Computed values

Ba2SnPbO6 in Fm-3m, No. 225; PBEsol; Voigt–Reuss–Hill shear modulus: 80.33 GPa; VRH Young's modulus: 198.6 GPa
Ti2VC3 in Immm; PET-MAD-S 1.6 (machine-learned potential); Voigt–Reuss–Hill shear modulus: 164.0 GPa; VRH Young's modulus: 400.2 GPa; maximum zone-centre phonon frequency ω_max of the modelled cell: 661.6 1/cm; ΔE_mix vs. Fm-3m TiC and Fm-3m VC: -5.574 meV/atom; Poisson's ratio (Hill): 0.220; polycrystalline longitudinal sound velocity: 9.421 km s⁻¹
Ta2VMn3Sn2 in Amm2; PET-OMat-S (machine-learned potential); Voigt–Reuss–Hill shear modulus: 38.28 GPa; VRH Young's modulus: 102.6 GPa; maximum zone-centre phonon frequency ω_max of the modelled cell: 237.6 1/cm; ΔE_mix vs. P-6m2 V3Mn3Sn2 and P-6m2 Ta3Mn3Sn2: 13.16 meV/atom; Poisson's ratio (Hill): 0.340; polycrystalline longitudinal sound velocity: 3.929 km s⁻¹
Y4InCu3 in Im-3m; SevenNet-l3i5 (machine-learned potential); Voigt–Reuss–Hill shear modulus: 24.75 GPa; VRH Young's modulus: 66.17 GPa; maximum zone-centre phonon frequency ω_max of the modelled cell: 188.9 1/cm; ΔE_mix vs. Pm-3m YCu and Pm-3m YIn: 38.36 meV/atom; Poisson's ratio (Hill): 0.337; polycrystalline longitudinal sound velocity: 4.097 km s⁻¹
luzonite-type In0.25Ga0.75P; LDA; Voigt–Reuss–Hill shear modulus: 48.57 GPa; VRH Young's modulus: 122.2 GPa; ΔE_mix vs. F-43m InP and F-43m GaP: 21.93 meV/atom; Poisson's ratio (Hill): 0.258; empirical Vickers hardness estimate: 7.334 GPa; polycrystalline longitudinal sound velocity: 5.795 km s⁻¹
ordered Cs1.5Rb0.5Se3 in Cm, No. 8; MACE-MPA-0 (machine-learned potential) (remark: doubtful: it relaxed to a cell whose proportions differ from the given one's by over 8%); Voigt–Reuss–Hill shear modulus: 4.35 GPa; VRH Young's modulus: 11.49 GPa; maximum zone-centre phonon frequency ω_max of the modelled cell: 237.6 1/cm; ΔE_mix vs. Cmc21 Rb2Se3 and Cmc21 Cs2Se3: 3.560 meV/atom; Poisson's ratio (Hill): 0.320; polycrystalline longitudinal sound velocity: 2.042 km s⁻¹
Sc2AlN3 in Immm; r²SCAN; Voigt–Reuss–Hill shear modulus: 163.1 GPa; VRH Young's modulus: 394.1 GPa
InTaO2S2 in Cmmm; PBE; Voigt–Reuss–Hill shear modulus: 47.24 GPa; VRH Young's modulus: 123.4 GPa; Poisson's ratio (Hill): 0.306; polycrystalline longitudinal sound velocity: 5.153 km s⁻¹; v_t (polycrystal): 2.723 km s⁻¹; Debye temperature from elastic wave velocities: 352.3 K
Y4Bi3Sb in Pm-3m, No. 221; PBE; Voigt–Reuss–Hill shear modulus: 32.70 GPa; VRH Young's modulus: 82.04 GPa; maximum zone-centre phonon frequency ω_max of the modelled cell: 147.6 1/cm; ΔE_mix vs. Fm-3m YBi and Fm-3m YSb: 3.682 meV/atom; Poisson's ratio (Hill): 0.255; polycrystalline longitudinal sound velocity: 3.679 km s⁻¹
SnSi2GeO8 in Pmmm; rigid-ion Morse (force field); Voigt–Reuss–Hill shear modulus: 126.0 GPa; VRH Young's modulus: 327.7 GPa; maximum zone-centre phonon frequency ω_max of the modelled cell: 1007 1/cm
Zn2NCl in R3m, No. 160; PET-OMat-S+D3(BJ) (machine-learned potential); Voigt–Reuss–Hill shear modulus: 13.03 GPa; VRH Young's modulus: 35.80 GPa; second-order elastic constant C11: 133.6 GPa; second-order elastic constant C12: 66.03 GPa; second-order elastic constant C13: 13.59 GPa; second-order elastic constant C33: 49.09 GPa
HfWZr4Ti2N8 in I4/mmm; PET-OMat-S (machine-learned potential); Voigt–Reuss–Hill shear modulus: 132.1 GPa; VRH Young's modulus: 338.9 GPa; maximum zone-centre phonon frequency ω_max of the modelled cell: 575.9 1/cm; ΔE_mix vs. P4/mmm HfZr2TiN4 and P4/mmm WZr2TiN4: -21.33 meV/atom; Poisson's ratio (Hill): 0.283; polycrystalline longitudinal sound velocity: 7.117 km s⁻¹